Compound  Space group  Method  Remark  Result
Rb4RuO4  C2/m, No. 12  HSE06  doubtful  harmonic mean of the directional hole effective masses 5.354 m_0
CrCdAlF6  P312, No. 149  r2SCAN+rVV10  doubtful: it relaxed to a cell whose proportions differ from the given one's by over 8%  harmonic mean of the directional hole effective masses 1.525 m_0; largest atomic spin magnetic moment 2.572 Bohr magnetons
Zn4S2SeTe  Cm  PBEsol  -  harmonic mean of the directional hole effective masses 0.309 m_0; Voigt–Reuss–Hill shear modulus 28.70 GPa; VRH Young's modulus 75.06 GPa; ν_VRH 0.308; speed of sound (longitudinal, polycrystalline) 4.539 km s⁻¹
Y2B2O4SeS  Cm, No. 8  AM05  doubtful  harmonic mean of the directional hole effective masses 0.795 m_0
In2SiGeS6  Cm, No. 8  HSE06+D3(BJ)  -  harmonic mean of the directional hole effective masses 0.794 m_0; Voigt–Reuss–Hill shear modulus 18.80 GPa; VRH Young's modulus 48.58 GPa; maximum phonon frequency at Γ (simulation cell) 581.2 cm⁻¹; energy of mixing ΔE_mix (reference states: InGeS3 and InSiS3, both in space group C2/m) 2.407 meV/atom; ν_VRH 0.292
K5AuO2Te  P4/mmm, No. 123  PBEsol  -  harmonic mean of the directional hole effective masses 1.830 m_0; Voigt–Reuss–Hill shear modulus 11.82 GPa; VRH Young's modulus 30.59 GPa; second-order elastic constant C11 45.24 GPa; second-order elastic constant C12 8.59 GPa
Sr6Al4As5P3  P1, No. 1  PBEsol  -  harmonic mean of the directional hole effective masses 0.306 m_0; Voigt–Reuss–Hill shear modulus 29.50 GPa; VRH Young's modulus 74.17 GPa; maximum phonon frequency at Γ (simulation cell) 392.2 cm⁻¹; energy of mixing ΔE_mix (reference states: Sr3Al2P4 and Sr3Al2As4, both in space group C2/c) -1.139 meV/atom; ν_VRH 0.257
LuZnPO  R-3m  AM05  -  harmonic mean of the directional hole effective masses 0.342 m_0